Calculated properties

* clean Co(0001), reaction Co(CO)3(NO) → Co(CO)3* + NO*, A = 0.84 nm² per cell: RPBE//r²SCAN+rVV10 (remark: not checked against measurements) reaction energy (from the separated reactants to the adsorbed products, with the surface annealed) -0.99 eV